Simulation summary

| Formula | Space group | System | Theory | Remark | Result | lab value |
|---|---|---|---|---|---|---|
| InAl5P2Sb4 | Cm | - | PET-MAD-S 1.6 (machine-learned potential) | - | lowest zone-center optical phonon frequency (negative if imaginary) 39.16 cm^-1 | - |
| Mn3Pt2Fe3 | R-3m | - | DFT-PBEsol | not the ground state | lowest zone-center optical phonon frequency (negative if imaginary) 86.58 cm^-1 | - |
| MgCd6Te7 | R3m | - | PET-MAD-S 1.6+D3(BJ) (machine-learned potential) | - | lowest zone-center optical phonon frequency (negative if imaginary) 14.59 cm^-1 | - |
| Ta2CoAl3 | R-3m | - | EAM (force field) | doubtful: it relaxed to a cell whose proportions differ from the given one's by over 8% | lowest zone-center optical phonon frequency (negative if imaginary) -48.59 cm^-1 | - |
| KBaSrO6At | F-43m | - | DFT (r2SCAN) | - | lowest zone-center optical phonon frequency (negative if imaginary) -171.3 cm^-1 | - |
| Ca2PdH4 | I4/mmm | - | DFT-PBEsol | - | lowest zone-center optical phonon frequency (negative if imaginary) 126.7 cm^-1 | - |
| In3GaP2Sb2 | Cm | - | PET-MAD-S 1.6+D3(BJ) (machine-learned potential) | - | lowest zone-center optical phonon frequency (negative if imaginary) 39.35 cm^-1 | - |
| Gd2Si2O7 (gadolinium pyrosilicate) | C2/m | - | SevenNet-l3i5+D3(BJ) (machine-learned potential) | - | lowest zone-center optical phonon frequency (negative if imaginary) 73.29 cm^-1 | - |
| OsCuO3 | R-3 | - | PET-OMat-S (machine-learned potential) | doubtful: it relaxed to a cell whose proportions differ from the given one's by over 8% | lowest zone-center optical phonon frequency (negative if imaginary) -103.3 cm^-1 | - |
| Na2AgAsSeS3 | Cm | - | MACE-MPA-0 (machine-learned potential) | - | lowest zone-center optical phonon frequency (negative if imaginary) 44.97 cm^-1 | - |
| WZnGa2 | I-4m2 | - | DFT-PBEsol | - | lowest zone-center optical phonon frequency (negative if imaginary) 75.87 cm^-1 | - |
| KHgBr3 | Pm-3m | - | PET-MAD-S 1.6 (machine-learned potential) | - | lowest zone-center optical phonon frequency (negative if imaginary) 12.43 cm^-1 | - |
| C8H7BrO2 | P-1 | under 2 GPa pressure | PET-OMat-S+D3(BJ) (machine-learned potential) | - | lowest zone-center optical phonon frequency (negative if imaginary) 58.64 cm^-1 | - |
| C10H9NO2 | P2_1 | - | rVV10 | - | lowest zone-center optical phonon frequency (negative if imaginary) 35.46 cm^-1 | - |
| Y2O3 (yttrium oxide) | Pbca | at the lattice parameters of In2O3 | DFT (r2SCAN) | - | lowest zone-center optical phonon frequency (negative if imaginary) 53.04 cm^-1; average electronic part of the relative permittivity 4.058; polarization-averaged long-wavelength refractive index 2.014 | unstrained Y2O3 (Ia-3): electronic permittivity 3.72 (square of refractive index); unstrained Y2O3 (bixbyite, Ia-3): refractive index 1.91 (at 589 nm) |
| niccolite (nickel arsenide) | - | - | DFT (r2SCAN) | - | lowest zone-center optical phonon frequency (negative if imaginary) 118.3 cm^-1 | - |
| ScCu5Au4 | C2/m | - | SevenNet-0 (machine-learned potential) | - | lowest zone-center optical phonon frequency (negative if imaginary) 42.21 cm^-1 | - |
| TaAlCo4Mo2 | P-4m2 | - | PET-OMat-S (machine-learned potential) | - | lowest zone-center optical phonon frequency (negative if imaginary) 18.21 cm^-1 | - |
| Ga7As6Sb | R3m | - | SevenNet-0 (machine-learned potential) | - | lowest zone-center optical phonon frequency (negative if imaginary) 24.58 cm^-1 | - |
| LiCuSO4 | I-4 | - | vdW-DF | - | lowest zone-center optical phonon frequency (negative if imaginary) 84.93 cm^-1 | - |
| RbAlS2 | P4_2/m | - | PET-OMat-S+D3(BJ) (machine-learned potential) | - | lowest zone-center optical phonon frequency (negative if imaginary) 33.63 cm^-1 | - |
| CaSO | Imm2 | - | DFT-PBEsol | - | lowest zone-center optical phonon frequency (negative if imaginary) -41.33 cm^-1; average electronic part of the relative permittivity 4.605; polarization-averaged long-wavelength refractive index 2.146 | - |
| Au2GaGe2 | Cmc2_1 | - | DFT (r2SCAN) | - | lowest zone-center optical phonon frequency (negative if imaginary) 37.12 cm^-1 | - |
| LiZnBN2 | I-4m2 | - | AM05+U | - | lowest zone-center optical phonon frequency (negative if imaginary) 212.9 cm^-1; average electronic part of the relative permittivity 3.659; polarization-averaged long-wavelength refractive index 1.913; extraordinary minus ordinary refractive index 0.299 | - |
| chalcopyrite magnesium silicon nitride | - | (001) biaxial strain, ε_∥ = +2.4%, ε_⊥ = 0 | DFT-PBEsol | - | lowest zone-center optical phonon frequency (negative if imaginary) 263.0 cm^-1; average electronic part of the relative permittivity 4.578; polarization-averaged long-wavelength refractive index 2.140; extraordinary minus ordinary refractive index 0.076 | - |
| BaSnSb2O8 | C2/m | - | MACE-MPA-0 (machine-learned potential) | - | lowest zone-center optical phonon frequency (negative if imaginary) -32.21 cm^-1 | - |
| TaV2Mo3 | I4/mmm | - | PET-MAD-S 1.6 (machine-learned potential) | - | lowest zone-center optical phonon frequency (negative if imaginary) 74.70 cm^-1 | - |
| LaMoO4 | C2/c | - | MACE-MPA-0 (machine-learned potential) | - | lowest zone-center optical phonon frequency (negative if imaginary) 73.96 cm^-1 | - |
| InAg2Sn4 | C2/m | - | PET-OMat-S (machine-learned potential) | - | lowest zone-center optical phonon frequency (negative if imaginary) 31.95 cm^-1 | - |
| WS2 | - | sheet, +1% biaxial strain in its plane | GFN1-xTB (tight binding) | - | lowest zone-center optical phonon frequency (negative if imaginary) 304.6 cm^-1 | - |
| PdAgB2F8 | P-3m1 | - | SevenNet-l3i5 (machine-learned potential) | - | lowest zone-center optical phonon frequency (negative if imaginary) -54.16 cm^-1 | - |
| Ru4PtGa5 | P4/mmm | - | PET-MAD-S 1.6 (machine-learned potential) | - | lowest zone-center optical phonon frequency (negative if imaginary) 49.52 cm^-1 | - |